Simulation summary

Formula, Space group, System, Method, Result, experimental value
alpha-Ti, P63/mmc, -0.8% biaxial strain in the (0001) plane, DFT (PBEsol), lattice constant a 2.879 Å; lattice constant c 4.617 Å; density 4.798 g/cm³; mean distance to the nearest neighbour 2.845 Å; shortest distance from Ti to its first shell of neighbours 2.845 Å; longest distance from Ti to its first shell of neighbours 2.879 Å, "unstrained Ti (cph, P63/mmc): a = 2.95, c = 4.68 Å; unstrained Ti (hexagonal, P63/mmc): density 4.54 g/cm³"
Al2PSb, P3m1, -3% biaxial strain in the (0001) plane, DFT (PBEsol), "energy relative to the unstrained cell 20.95 meV/atom; mean in-plane stress, positive in tension -4.699 GPa", -
WC-type CMo, -, -, r2SCAN meta-GGA, phonon-limited resistivity at 300 K 8 μΩ cm, CMo (phase not stated): resistivity 49 μΩ cm (293 K)
Al3BN4, P-43m, -, PET-OMAD-S (machine-learned potential), longitudinal speed of sound in a polycrystal 11.45 km/s; transverse speed of sound in a polycrystal 6.926 km/s; elastic Debye temperature 1086 K, -
ordered Sc0.5In0.5N, P-4m2, -, DFT (PBEsol), mean electron mass 0.27 m_e, -
α-BeO4S, -, "(001) biaxial strain, ε_∥ = +2%, ε_⊥ = 0", DFT (PBEsol), mean distance to the nearest neighbour 1.506 Å; shortest distance from Be to its first shell of neighbours 1.627 Å; longest distance from Be to its first shell of neighbours 1.627 Å, -
ordered Cd0.5Zn0.5Te, R3m, -, HSE06@PBE, calculated smallest direct gap 1.531 eV, -
hexagonal diamond Si, -, applied [1-100]–[11-20] shear of +1.5%, GFN1-xTB (tight binding), lowest optical phonon at the zone centre (negative if imaginary) 90.12 cm⁻¹, -
BeZn2Se3, I-4m2, -, PET-OMAD-S (machine-learned potential), elastic constant C44 43.48 GPa; Poisson's ratio (Hill average) 0.286; longitudinal speed of sound in a polycrystal 4.678 km/s; transverse speed of sound in a polycrystal 2.559 km/s; elastic Debye temperature 310.7 K, -
Al2Ni, Cmcm, -, DFT (PBE), volume 13 Å³/atom, -
ordered Ge0.25Si0.75, P3m1, -, DFT (PBEsol), calculated smallest direct gap 0.655 eV, -
O3-NaO2Rh, R-3m, -1.5% (0001) biaxial strain, PET-OMat-S (machine-learned potential), "energy relative to the unstrained cell 4.534 meV/atom; mean in-plane stress, positive in tension -4.456 GPa", -